We ran r2SCAN on Ti2Pd3Au4 (#12) and found that its elastic tensor component C46 is -2.7 GPa.